Relaxed structures from a DFT study of interstitial F near the interface of amorphous Al2O3 on amorphous InGaZn4O7

They can include metastable forms and reference structures, such as a clean host or a free molecule. Learned potentials proposed many of the starting structures, and made any amorphous part.

A periodic cell (Al104FGa22In22O310Zn88, charge -1), relaxed in HSE06:
547
Lattice="11 11 0 -11 11 0 0 0 25.5228" pbc="T T T"
Zn 3.564 4.391 0.033
Al -7.382 12.347 0.013
Al 3.624 12.341 0.026
Zn 3.572 15.389 0.048
Zn 0.556 1.343 0.176
O -2.44 7.746 0.153
Zn 0.555 12.33 0.172
O -5.488 14.883 0.151
O 5.526 14.897 0.171
O -2.432 18.76 0.161
Al -0.31 4.586 0.328
Al -0.31 15.585 0.314
Zn 2.226 6.991 0.383
Zn -0.486 7.904 0.429
Zn -5.908 8.613 0.363
Zn 5.083 8.637 0.354
Zn 2.23 17.976 0.367
Zn -0.484 18.904 0.434
Ga -4.361 11.482 0.484
Ga 6.648 11.491 0.492
O -4.001 9.713 0.551
O 7.01 9.724 0.562
In -3.434 5.804 0.665
In -3.434 16.81 0.659
O -7.797 8.842 0.764
O 3.198 8.848 0.764
O 2.997 5.612 1.415
O -4.995 7.179 1.413
O 5.993 7.21 1.389
Zn -2.376 13.255 1.419
Zn 8.611 13.293 1.407
O 2.992 16.614 1.422
O -7.052 12.866 1.668
O 3.973 12.85 1.682
O -0.569 1.549 1.81
O -0.558 12.526 1.8
O -3.228 14.931 2.038
O -3.228 3.977 2.059
O -0.122 4.473 2.108
O 0.886 7.595 2.089
In -3.24 8.435 2.088
In 7.742 8.431 2.103
O -4.152 12.341 2.086
O 6.881 12.351 2.091
O -0.118 15.476 2.087
O 0.872 18.603 2.093
In -5.277 14.189 2.251
In 5.718 14.186 2.288
Zn 4.466 6.525 2.371
Zn 4.461 17.502 2.391
O -2.339 6.572 2.529
O -2.432 17.527 2.506
Zn 1.375 5.688 2.577
Zn -8.611 8.9 2.612
Zn 2.379 8.912 2.622
Zn 1.357 16.694 2.575
Zn -0.237 10.89 2.818
Zn 10.698 10.882 2.764
O -1.448 9.356 2.915
O -1.456 20.324 2.942
O -9.33 10.686 3.013
O 1.713 10.698 2.994
Ga -7.949 11.967 3.025
Ga 3.075 11.968 3.055
Zn 0.346 13.782 3.115
Zn 0.334 2.784 3.15
O 4.83 15.846 3.331
O -6.107 15.882 3.289
Zn -0.487 7.709 3.541
In -2.047 4.823 3.632
O -7.202 7.902 3.626
O 3.81 7.918 3.619
O -4.041 9.55 3.599
O 6.975 9.577 3.631
In -2.074 15.79 3.619
Zn -0.466 18.705 3.571
O 2.179 2.446 3.785
O -6.623 10.993 3.809
Zn -4.722 11.613 3.821
O 2.196 13.463 3.78
O 4.428 11.034 3.854
Zn 6.35 11.648 3.865
O -5.514 13.541 4.346
O 1.988 5.449 4.441
Zn -5.685 8.906 4.446
Zn 5.303 8.945 4.438
O 5.674 13.526 4.356
O 1.91 16.493 4.46
In 3.483 3.834 4.618
Ga -2.359 10.009 4.551
Ga 8.655 9.982 4.598
O -0.809 14.331 4.596
O -0.781 3.396 4.679
In 3.346 14.905 4.711
Zn -5.244 5.695 4.827
O -0.714 11.136 4.783
O 10.276 11.162 4.754
Zn -5.22 16.709 4.829
O 0.938 8.373 4.864
O 0.945 19.413 4.876
O -1.007 6.296 5.005
O -1.067 17.32 4.952
Zn 2.622 7.306 5.076
Zn -9.96 10.361 5.124
Zn 2.609 18.323 5.104
O -3.32 11.452 5.242
O -3.402 5.036 5.274
Zn 0.969 10.303 5.329
O -3.429 15.961 5.269
O 7.697 11.389 5.383
O -4.669 7.354 5.55
O 6.394 7.355 5.555
In 0.411 4.822 5.726
O -2.071 8.614 5.723
Zn -6.751 11.444 5.702
Zn 4.273 11.472 5.735
In 0.318 15.816 5.768
O -2.047 19.625 5.8
Ga -2.889 6.87 5.886
Zn 9.419 12.518 5.944
Zn -1.577 12.592 5.886
Ga -2.83 17.821 5.901
O 4.644 4.652 6.082
O 4.658 15.624 6.089
O 5.093 9.728 6.204
O -5.805 9.794 6.164
O -8.604 11.217 6.198
O 2.422 11.243 6.228
In -4.568 14.193 6.194
In 6.469 14.22 6.181
In -0.27 7.909 6.586
O 1.864 14.606 6.645
In -0.227 18.977 6.616
O 1.805 3.577 6.689
O 3.257 7.727 6.848
O -7.701 7.791 6.846
Zn 6.637 10.795 6.926
Zn -4.306 10.952 6.903
Zn 1.52 1.657 7.038
O -5.721 12.489 6.994
O 5.389 12.457 7.028
Zn 1.517 12.695 7.04
F -1.163 15.331 7.115
Zn 5.355 8.108 7.217
Zn -5.65 8.21 7.237
O -2.968 13.183 7.192
O 8.201 13.459 7.152
O 0.574 6.152 7.421
O 0.732 9.482 7.432
Zn 2.801 9.589 7.443
O 0.673 17.263 7.384
Zn -8.265 9.61 7.475
O -0.299 1.474 7.604
O -0.306 12.467 7.569
O 0.745 20.483 7.56
O -2.248 6.94 7.707
O -2.267 17.905 7.735
Zn 4.703 5.117 7.971
Zn 4.722 16.157 7.961
Zn 2.342 6.785 8.238
O -4.724 15.047 8.187
O 6.283 15.067 8.184
Zn 2.37 17.835 8.235
O -4.218 9.728 8.432
Zn -1.294 2.869 8.549
Ga 1.977 3.835 8.538
O -5.363 6.804 8.524
O 5.614 6.756 8.545
O 6.78 9.652 8.468
Zn -1.371 13.863 8.495
Ga 1.993 14.876 8.514
Zn 0.035 10.844 8.62
Zn -6.777 12.185 8.578
Zn 4.238 12.2 8.576
Zn 0.032 21.856 8.681
Zn -3.667 5.652 8.83
Zn 6.998 13.381 8.804
Zn -3.664 16.63 8.848
O -7.166 10.303 8.935
O 3.849 10.315 8.925
O -8.454 13.119 8.919
O 2.569 13.15 8.892
Zn -4.025 13.384 8.875
Zn -0.74 16.665 8.864
Zn -0.726 5.725 8.965
O 3.13 5.119 9.122
In -2.695 8.544 9.11
In 8.352 8.507 9.124
O 3.164 16.144 9.105
O -2.196 4.484 9.347
O 0.407 4.017 9.439
O 0.459 15.058 9.463
O -2.247 15.467 9.461
O -1.474 10.114 9.696
O 9.497 10.133 9.721
O 2.37 7.752 9.851
O 5.687 12.424 9.933
O 2.412 18.727 9.892
O -5.349 12.408 9.961
Zn 5.716 10.248 10.095
Zn -5.292 10.262 10.091
O -2.44 13.037 10.114
O 8.568 13.053 10.087
O 1.177 10.975 10.232
O -0.532 18.087 10.23
O -0.513 7.114 10.286
O -9.828 10.969 10.287
O -3.442 7.113 10.401
Zn -5.461 7.294 10.396
Zn 5.545 7.291 10.403
O -3.456 18.128 10.432
In -8.147 9.614 10.709
In 2.857 9.631 10.683
Ga -2.419 11.361 10.818
Ga 8.56 11.382 10.84
In -8.857 12.692 10.998
In 2.135 12.714 10.962
Ga 1.092 18.251 11.042
Ga -2.57 3.687 11.11
Ga 1.123 7.266 11.074
Zn 3.488 5.103 11.236
O -6.22 8.86 11.249
O 4.763 8.854 11.245
Ga -2.573 14.68 11.155
Zn 3.475 16.124 11.209
Zn 0.413 4.41 11.399
Zn -0.197 9.966 11.377
O -3.808 10.377 11.369
O 7.158 10.431 11.407
Ga -5.608 13.463 11.431
Ga 5.401 13.482 11.396
O -4.401 14.868 11.419
O 6.613 14.897 11.365
Zn 0.402 15.417 11.396
Zn -0.224 20.961 11.409
O -7.305 14.182 11.531
O 3.705 14.199 11.51
Zn -1.996 6.967 11.714
Zn -1.981 17.933 11.701
O -7.528 11.315 11.848
O 3.467 11.336 11.819
O -1.398 4.939 11.853
O 4.953 6.15 11.949
O -6.042 6.154 11.939
O -1.392 15.944 11.907
O 1.216 8.822 12.045
O 1.191 19.796 12.038
O 1.725 5.773 12.064
O 1.721 16.782 12.071
O 0.725 2.663 12.169
O -1.198 11.403 12.178
O 9.79 11.423 12.187
O 0.725 13.657 12.164
O -1.589 19.633 12.649
O -1.585 8.645 12.661
Zn -4.526 5.304 12.782
Zn -4.528 16.308 12.799
O -2.535 2.642 12.901
O -2.522 13.63 12.925
Zn -6.259 7.858 12.978
Zn 4.73 7.859 12.977
Zn -3.238 9.59 13.031
Zn 7.751 9.569 13.026
Ga -0.811 1.973 13.129
O 5.618 12.645 13.142
Ga -0.802 12.952 13.115
O -5.374 12.623 13.165
Al -6.892 11.54 13.445
Al 4.1 11.549 13.419
O -3.001 6.241 13.622
Zn 0.035 8.591 13.691
O -3.011 17.235 13.651
Zn 0.032 19.574 13.693
Zn -1.333 5.293 13.801
Zn -1.335 16.302 13.839
O 3.012 7.543 13.895
O 3.025 18.544 13.896
Al 2.014 6.079 14.044
Al 2.022 17.081 14.025
O -4.654 8.332 14.114
O 6.331 8.336 14.109
Ga -3.883 13.425 14.132
Ga 7.114 13.421 14.118
Zn -6.693 14.257 14.1
Zn 4.305 14.259 14.071
Zn 1.56 2.706 14.158
O 2.728 4.438 14.249
O 0.234 6.682 14.242
Zn 1.554 13.719 14.15
O 2.736 15.444 14.249
O 4.222 10.004 14.343
O -7.821 12.669 14.311
O 3.171 12.675 14.29
O 6.188 15.07 14.343
O 0.249 17.683 14.271
O 0.188 1.263 14.44
O -0.45 3.756 14.406
O -6.769 9.994 14.358
O 0.184 12.266 14.445
O -0.424 14.769 14.419
O -4.819 15.065 14.359
O -3.775 10.637 14.624
O 7.219 10.636 14.617
O 1.242 9.643 14.848
O 1.246 20.639 14.841
Al -3.428 7.32 14.978
Al -8.139 8.929 14.957
Al 2.858 8.933 14.953
Al -3.452 18.323 14.989
Al -5.202 9.764 15.259
Al 5.788 9.772 15.253
Al -10.626 11.008 15.567
Al 0.372 11.014 15.572
O -3.204 12.89 15.788
O 7.798 12.887 15.773
O -1.963 7.838 15.854
O -1.999 18.846 15.87
O 4.338 5.69 16.023
O 1.823 6.014 16.005
O -1.28 10.433 15.977
O 9.722 10.43 15.97
Al -2.871 11.184 15.998
Al 8.13 11.18 15.986
O 4.361 16.69 16.024
O 1.862 17.02 16.023
Al -0.236 3.791 16.121
Al 0.191 6.718 16.063
Al -0.22 14.792 16.131
Al -5.109 15.781 16.069
Al 5.902 15.774 16.057
Al 0.233 17.708 16.086
Al 2.959 4.44 16.16
O -4.17 6.373 16.242
O -6.412 14.248 16.18
O 4.593 14.242 16.162
Al 2.981 15.433 16.156
O -4.213 17.384 16.243
O 1.494 3.266 16.276
O 1.507 14.267 16.281
O -0.9 5.434 16.597
O -7.821 8.425 16.603
O 3.177 8.422 16.597
O -5.664 11.169 16.566
O 5.33 11.17 16.559
O -0.874 16.44 16.619
O -4.651 8.898 16.707
O 6.335 8.902 16.703
O -3.605 4.156 16.978
Al -1.268 8.971 16.974
O -3.595 15.171 16.981
Al -1.272 19.968 16.972
O 0.331 8.197 17.073
O -10.083 11.543 17.068
O 0.913 11.549 17.074
Al -6.157 12.785 17.124
Al 4.842 12.785 17.116
O 0.332 19.2 17.074
O -1.149 2.884 17.248
O -1.147 13.896 17.256
Al 3.5 6.493 17.412
Al 3.494 17.491 17.402
Al 1.62 2.006 17.54
Al -2.466 5.38 17.536
Al 1.626 13.007 17.544
Al 7.965 13.54 17.523
Al -3.033 13.552 17.529
Al -2.44 16.374 17.554
O -3.264 10.997 17.738
O 7.736 11.001 17.728
Al -4.589 7.459 17.799
Al 6.412 7.458 17.795
Al 1.92 8.656 17.835
Al 1.922 19.658 17.841
O 3.063 4.731 17.945
O 3.081 15.723 17.945
Al -4.921 10.245 17.982
Al 6.078 10.243 17.976
O -7.713 12.536 17.951
O 3.291 12.535 17.951
O -4.826 13.345 18.212
O 6.17 13.338 18.209
O -5.992 6.572 18.441
O 5.011 6.569 18.445
O -3.232 6.601 18.576
O 2.411 7.199 18.629
O -3.227 17.597 18.572
O 2.408 18.194 18.628
O -1.512 9.432 18.674
O -1.512 20.434 18.672
O -8.783 10.038 18.849
O 2.215 10.037 18.845
O 1.091 2.943 18.934
O 1.095 13.943 18.938
Al -0.807 3.079 19.1
O -1.842 4.578 19.091
O -5.015 8.823 19.084
O 5.992 8.822 19.082
O -2.207 12.896 19.083
O 8.79 12.897 19.082
Al -0.802 14.076 19.108
O -1.836 15.576 19.109
Al -2.061 11.137 19.239
Al 8.938 11.138 19.235
O -5.912 11.135 19.328
O 5.088 11.129 19.325
Al -7.671 11.342 19.257
Al 3.329 11.338 19.255
Al 2.507 4.187 19.498
Al 2.513 15.186 19.497
Al -5.262 14.098 19.724
Al 5.738 14.097 19.72
O -4.555 4.691 20.051
O 1.132 5.298 20.073
Al -2.823 5.627 20.149
Al -5.816 5.93 20.074
Al 5.186 5.932 20.08
Al -0.992 8.505 20.066
O -7.057 14.104 20.108
O 3.945 14.103 20.112
O -4.555 15.692 20.055
O 1.135 16.293 20.074
Al -0.995 19.508 20.065
O 0.733 8.413 20.155
Al -2.826 16.631 20.154
O 0.73 19.414 20.152
Al 2.027 6.96 20.335
O -0.325 11.253 20.265
O 10.674 11.255 20.262
Al 2.027 17.957 20.335
Al -9.823 10.149 20.427
Al 1.18 10.147 20.427
O -1.666 6.997 20.462
O -1.669 18.001 20.463
O 3.567 5.573 20.636
Al -5.956 8.636 20.568
Al 5.049 8.638 20.567
O -3.242 10.807 20.557
O 7.759 10.808 20.554
O 3.568 16.572 20.637
O -8.556 11.422 20.793
O 2.449 11.416 20.793
O -0.478 3.033 20.939
Al -4.892 11.342 20.865
Al 6.108 11.341 20.859
O -0.473 14.027 20.945
O -7.683 8.325 20.974
O 3.322 8.325 20.974
O -5.096 13.066 21.147
O 5.909 13.065 21.143
O -5.145 7.15 21.185
O 5.859 7.153 21.188
Al 0.562 4.362 21.42
Al 0.567 15.359 21.424
O -1.478 9.186 21.642
O -1.481 20.19 21.642
Al -0.257 1.431 21.662
O -5.703 9.981 21.654
O 5.302 9.982 21.653
Al -0.252 12.425 21.669
Al -6.742 13.627 21.846
Al 4.267 13.625 21.847
O 2.181 3.762 22.031
O -2.627 5.547 22.017
O 2.184 14.762 22.039
O -2.633 16.551 22.018
O 1.839 6.639 22.136
O 1.838 17.637 22.136
Al -1.97 7.293 22.184
Al -2.59 10.484 22.224
Al 8.41 10.489 22.222
Al -1.971 18.298 22.186
O -10.056 10.08 22.361
O 0.945 10.078 22.362
Al 3.281 5.33 22.503
O -1.762 12.124 22.523
O 9.235 12.131 22.518
Al 3.282 16.328 22.506
Al -8.656 11.321 22.583
Al 2.35 11.318 22.585
Al -8.016 8.058 22.744
Al 2.987 8.059 22.744
O -7.043 12.144 22.767
O 3.963 12.144 22.768
O -6.288 15.076 22.811
O 4.715 15.073 22.818
O 1.063 1.623 22.923
O 1.072 12.619 22.924
O -0.218 4.814 22.958
O -3.368 7.931 22.995
O 7.636 7.932 23.006
O -4.162 11.318 22.981
O 6.84 11.322 22.98
O -0.221 15.824 22.952
Al -5.022 7.207 23.075
Al 5.98 7.212 23.079
O -6.785 6.814 23.155
O 4.218 6.816 23.155
Al -2.05 4.587 23.339
O -0.559 7.489 23.262
Al -2.051 15.588 23.335
O -0.559 18.495 23.259
Al -0.383 9.302 23.366
Al -5.935 10.552 23.377
Al 5.071 10.557 23.376
O -3.445 14.376 23.391
O 7.553 14.38 23.395
Al -0.384 20.307 23.369
O -7.743 9.839 23.471
O 3.262 9.835 23.469
Al -3.102 12.656 23.541
Al 7.897 12.66 23.538
Al 0.821 17.357 23.647
Al 0.826 6.356 23.652
Al 1.642 3.271 23.759
Al 1.655 14.264 23.767
O -2.036 9.939 23.887
O 8.966 9.947 23.886
Al -4.959 15.213 23.994
Al 6.041 15.215 24.004
O 2.274 5.087 24.075
O -5.25 8.854 24.075
O 5.756 8.864 24.075
O 2.278 16.087 24.081
O -4.455 5.874 24.201
O 1.946 7.861 24.213
O -4.457 16.871 24.202
O 1.944 18.864 24.212
Al -3.3 8.878 24.54
Al 7.706 8.886 24.549
O -7.987 13.738 24.743
O 3.025 13.738 24.759
Al -8.879 9.566 24.991
Al 2.12 9.567 24.988
O 0.393 3.167 25.085
O -1.924 4.737 25.118
O 0.3 9.527 25.073
O -5.957 11.402 25.064
O 5.052 11.404 25.069
O 0.393 14.161 25.076
O -1.923 15.744 25.108
O 0.301 20.53 25.076
O -2.99 12.458 25.259
O 8.016 12.469 25.257
O 0.343 6.154 25.414
O 2.177 11.323 25.446
O 0.344 17.157 25.408
O -8.828 11.321 25.467
